Calculated properties

| Compound | Space group | System | Functional | Computed band gap [eV] |
|---|---|---|---|---|
| ScSnGeSbSe5 | P3m1 | +2% biaxial strain in the (0001) plane, other dimensions held | r2SCAN | 0.77 |
| WMoSeTe3 | P3m1, No. 156 | -2.25% biaxial strain in the (0001) plane | HSE06@PBE | 1.05 |